First-principles data

* alpha-aluminum(III) oxide (space group R3̄c), Ge_Al-V_O associate, spin state with total moment 0 μB for defect charge -1 and 1 μB for defect charge -2: HSE06 (remark: one vibration describes it poorly; such values missed their lab check) Huang–Rhys factor S for relaxation in charge state -1 from the geometry of charge state -2 52, effective vibrational energy ħΩ of the charge -1 state along the -1/-2 configuration coordinate 25 meV, Huang–Rhys factor S for relaxation in charge state -2 from the geometry of charge state -1 70, effective vibrational energy ħΩ of the charge -2 state along the -1/-2 configuration coordinate 26 meV
* alpha-quartz SiO2 (space group P3221), P on Si's site next to Sn on Si's site, net spin 0 μB at charge +1 and 1 μB at charge 0: DD-r2SCAN (remark: one vibration describes it poorly; such values missed their lab check) Huang–Rhys factor S for relaxation in charge state +1 from the geometry of charge state 0 100, effective vibrational energy ħΩ of the charge +1 state along the +1/0 configuration coordinate 20 meV, Huang–Rhys factor S for relaxation in charge state 0 from the geometry of charge state +1 69, effective vibrational energy ħΩ of the charge 0 state along the +1/0 configuration coordinate 26 meV, emission FWHM at 0 K for hole capture in charge state 0 0.64 eV
* beta-trisilicon tetranitride, Ti_Si-Hᵢ associate, M_tot = 1 μ_B at q = 0, M_tot = 0 μ_B at q = -1, metastable state at q = 0: r²SCAN (remark: a lower electronic state was found; one vibration describes it poorly; from an extrapolated curve; such values missed their lab check) Huang–Rhys factor S for relaxation in charge state 0 from the geometry of charge state -1 9.6